First-principles data

orthorhombic Cu1 K1 S4 Y2 [Cmcm, #63], biaxial ε∥ = +0.5%, (001) plane
functional: DFT-PBEsol
theoretical minimum vertical band gap: 1.037 eV

orthorhombic Co1 Cu1 Sn8 [C222, #21]
functional: SevenNet-l3i5 (machine-learned potential)
formation energy per atom: 0.0 eV atom⁻¹

cubic Co1 Os1 [Pm-3m, #221], using the FeCo cell parameters
functional: DFT-PBEsol
net spin moment: 0.6 μB per atom

rhombohedral ordered Cd0.4Zn0.6S [R3m, #160], biaxial ε∥ = -1%, (11-20) plane
functional: Stillinger-Weber (force field)
ΔE vs. the undeformed cell: 2.071 meV/atom
average of the two in-plane principal stresses (tension taken as positive): -1.556 GPa